{"compound": "Mo3NbS2Se6", "space_group": "P3m1", "method": "GFN1-xTB (tight binding)", "remark": "doubtful: it relaxed to a cell whose proportions differ from the given one's by over 8%", "density of states within about 0.4 eV of the Fermi level [states/eV per atom]": 0.282}
{"compound": "Sc6Si2SnTe3", "space_group": "C2/m", "method": "r²SCAN", "density of states within about 0.4 eV of the Fermi level [states/eV per atom]": 0.223, "highest zone-centre vibration of the computed cell [cm⁻¹]": 305.1, "energy of mixing from Sc2SiTe and Sc2SnTe in the R-3m structure [meV/atom]": 6.979}